{"formula": "Au1 In4 Te2", "sg": "P-3m1", "xc": "r2SCAN+rVV10", "net spin moment [μ_B/atom]": 0.0}
{"formula": "B4 Ti1", "sg": "Immm", "case": "wavelength: 350, thickness: 10", "xc": "PBEsol", "color coordinate b*": 2, "CIELAB chroma": 2, "solar absorptance α_s (flat surface) [%]": 46, "daylight transmittance at a film thickness of 10 nm [%]": 24, "hyperbolic window width ΔE [eV]": 0.00, "difference in reflectivity between polarization directions at a wavelength of 350 nm [points]": 16}